DFT results

At the r²SCAN+D3(BJ)-ATM level, CaMg₂ZnBi₂N₆ (P1) (remark: doubtful) shows a hole eff. mass (directional harmonic avg.) of 0.416 mₑ.